First-principles data

| compound | symmetry | system | theory | remark | E_vac − E_CBM [eV] | measured |
|---|---|---|---|---|---|---|
| Ga2AlSb3 | I-4m2 | (100) surface, 6.6 Å film | DFT-PBE | - | 4.58 | - |
| HfTiS2Se2 | Cm | 2D slab, 1 layer | DFT-PBE | - | 5.44 | - |
| Sb2STe2 | R3m | 2D slab, 1 layer | PBEsol+D3(BJ) | doubtful | 3.83 | - |
| Janus SnSSe | P3m1 | sheet, 1 layer | DFT (LDA) | doubtful | 5.41 | - |
| SnSi5 | P3m1 | (11-20) surface, 4.0 Å film, hydrogen-capped | HSEsol | - | 2.80 | - |
| PbSnO2 | I-4m2 | 2D slab, 1 layer | r2SCAN+rVV10 | - | 2.17 | - |
| zinc-blende InSb | F-43m | (110) surface, 11.7 Å film | DFT-r2SCAN | - | 3.90 | electron affinity 4.59 eV (single crystal, (110) face, photoelectric threshold minus gap) |
| open-framework Si (Si24) | Cmcm | (001) surface, 12.8 Å film, hydrogen-capped | AM05 | - | 3.78 | - |
| AlN | F-43m | (110) surface, 9.3 Å film | DFT (LDA) | - | 3.37 | AlN (phase not stated): electron affinity 1.9 eV (clean surface, approximate) |
| orthorhombic LaGaO3 | - | (001) surface, 5.5 Å film | DFT-PBEsol | - | 2.93 | - |
| HgCdS2 | P6_3mc | (10-10) surface, 7.2 Å film | DFT-PBEsol | - | 4.88 | - |
| PtS2 | P-3m1 | 2D slab, 3 layers | DFT (LDA) | - | 5.11 | - |
| La2GeBr2 | R-3m | 2D slab, 3 layers | BLYP+D3 | - | 3.93 | - |
| Sn2S3Se | Pmn21 | sheet, 2 layers | revPBE+D3 | doubtful | 5.00 | - |
| CdI2 | R-3m | 2D slab, 2 layers | PBE+D3(BJ) | - | 3.94 | - |
| WMoS2Se2 | Cm | 2D slab, 2 layers | DFT-r2SCAN | - | 4.08 | - |